{"formula": "Rb4Cl3F", "sg": "Pm-3m", "xc": "PET-OMAD-S (machine-learned potential)", "remark": "doubtful: the cell and its end members may not have kept one structure", "energy relative to the composition-weighted average of RbCl and RbF in their Fm-3m forms [meV atom⁻¹]": 58.72}